Calculated properties

TiMg [P-6m2] / optB88-vdW / DOS within ~0.2 eV of EF 0.812 states/eV per atom
La3ZnO [Pm-3m], on the lattice of MgLa3O / PBEsol (remark: doubtful) / DOS within ~0.2 eV of EF 0.680 states/eV per atom
Ag5ScSi [P4/mmm] / PBEsol / DOS within ~0.2 eV of EF 0.499 states/eV per atom
WPd3 [I4/mmm], +2% uniaxial strain along [110], other dimensions held / HSE06 / DOS within ~0.2 eV of EF 0.504 states/eV per atom / average Fermi velocity 5.173 10⁵ m/s / total energy per atom referenced to zero strain 6.870 meV/atom / uniaxial stress (+ tensile, − compressive) 7.318 GPa
ZnPd2Sc2 [Immm], on the lattice of Sc2Ni2Zn / WC / DOS within ~0.2 eV of EF 0.632 states/eV per atom
Ag [Fm-3m], +0.8% uniaxial strain along [111] / AM05 / DOS within ~0.2 eV of EF 0.262 states/eV per atom / average Fermi velocity 14.20 10⁵ m/s / intraband plasma frequency ωp (isotropic average) 9.183 eV / unscreened plasma energy in the basal plane 9.193 eV / ωp ∥ c 9.162 eV / orientation-averaged ρλ product 8.412 10⁻¹⁶ Ω m² [measured: unstrained Ag (Fm-3m): plasma energy = 9.2 eV (Drude plasma energy), plasma energy = 9.2 eV (optical constants)]
La2PdCu3 [Pmm2] / LDA / DOS within ~0.2 eV of EF 0.674 states/eV per atom
Sc3Ni2Zn [P4/mmm] / PBEsol / DOS within ~0.2 eV of EF 0.677 states/eV per atom
Nb3S3SeTe2 [Cm] / r2SCAN / DOS within ~0.2 eV of EF 0.831 states/eV per atom
TiVC [P4/nmm], on the lattice of TiVN / SCAN / DOS within ~0.2 eV of EF 0.706 states/eV per atom
InCuZr [P63mc], on the lattice of ZrAuIn / PBEsol / DOS within ~0.2 eV of EF 0.437 states/eV per atom
Ba2As [I4/mmm], -1.5% biaxial strain in the (100) plane / HSE03 / DOS within ~0.2 eV of EF 0.444 states/eV per atom / total energy per atom referenced to zero strain 4.076 meV/atom / average in-plane stress (σxx + σyy)/2 (tensile > 0) -1.109 GPa
GaCuHf [Immm] / vdW-DF2 / DOS within ~0.2 eV of EF 0.646 states/eV per atom
GaRuMg [Pmmm], +0.8% biaxial strain in the (100) plane / SG4 / DOS within ~0.2 eV of EF 0.655 states/eV per atom / average Fermi velocity 4.239 10⁵ m/s / total energy per atom referenced to zero strain 1.066 meV/atom / average in-plane stress (σxx + σyy)/2 (tensile > 0) 1.024 GPa
SnNiLa [P4/nmm] / HISS / DOS within ~0.2 eV of EF 0.448 states/eV per atom
WTa2B4 [Immm] / HSE06 / DOS within ~0.2 eV of EF 0.253 states/eV per atom
Al2NiMo [Fm-3m], +1% biaxial strain in the (001) plane / HSE06 / DOS within ~0.2 eV of EF 0.665 states/eV per atom / average Fermi velocity 5.175 10⁵ m/s / average in-plane stress (σxx + σyy)/2 (tensile > 0) 2.548 GPa
MoNb4 [I4/m], +0.5% biaxial strain in the (001) plane / r2SCAN / DOS within ~0.2 eV of EF 1.103 states/eV per atom / total energy per atom referenced to zero strain 0.500 meV/atom / average in-plane stress (σxx + σyy)/2 (tensile > 0) 1.236 GPa
SnNi [P6/mmm] / r2SCAN+SOC / DOS within ~0.2 eV of EF 0.606 states/eV per atom
Al4Ge [I4/m] / TPSS / DOS within ~0.2 eV of EF 0.398 states/eV per atom
CaLaAuGa [F-43m] / LDA / DOS within ~0.2 eV of EF 0.639 states/eV per atom / average Fermi velocity 4.752 10⁵ m/s
MgZn2WAs4 [I-42m] / SCAN / DOS within ~0.2 eV of EF 0.089 states/eV per atom
Al2NiSc [Cmcm] / BEEF-vdW / DOS within ~0.2 eV of EF 0.453 states/eV per atom
In3Mg [Pm-3m] / HSE06 / DOS within ~0.2 eV of EF 0.330 states/eV per atom / average Fermi velocity 14.95 10⁵ m/s
SnGaV4 [P4/mmm] / v2-sregTM / DOS within ~0.2 eV of EF 0.653 states/eV per atom
PdZn4La [F-43m] / HISS / DOS within ~0.2 eV of EF 0.520 states/eV per atom
IrCoNi2Si2 [P4mm] / PBEsol / DOS within ~0.2 eV of EF 0.976 states/eV per atom / spin polarization near EF -49.83 % / GH 66.89 GPa / Hill-averaged Young's modulus 183.4 GPa / C11 275.4 GPa / C12 227.2 GPa
CdPd7 [Fm-3m], -1.2% uniaxial strain along [110] / r2SCAN+D3(BJ) / DOS within ~0.2 eV of EF 1.322 states/eV per atom / total energy per atom referenced to zero strain 1.040 meV/atom / uniaxial stress (+ tensile, − compressive) -1.961 GPa
HfFeNiSi2 [I-4m2] / r2SCAN / DOS within ~0.2 eV of EF 0.477 states/eV per atom
AlW3Nb2 [R-3m], on the lattice of Nb2V3Al / HSE06 / DOS within ~0.2 eV of EF 0.322 states/eV per atom
V2ZrC2 [Immm], on the lattice of TiV2C2 / r2SCAN / DOS within ~0.2 eV of EF 0.363 states/eV per atom
SnAuSb [Pmn21], on the lattice of NiSnSb / PBEsol / DOS within ~0.2 eV of EF 0.450 states/eV per atom / intraband plasma frequency ωp (isotropic average) 5.908 eV / orientation-averaged ρλ product 12.24 10⁻¹⁶ Ω m²